Calculated properties

| Compound | Space group | Case | Theory | Volume per atom [A^3/atom] |
|---|---|---|---|---|
| Cu2SrS2 | I4/mmm, no. 139 | - | HSE06 hybrid DFT | 18.1 |
| MgHgCd2S4 | Pmm2, no. 25 | - | r2SCAN0+SOC | 24.5 |
| Al7InN5AsP2 | Pm, no. 6 | -2% uniaxial strain along [010] | r2SCAN meta-GGA | 14.4 |
| YFAt2 | Cm, no. 8 | - | BEEF-vdW | 32.6 |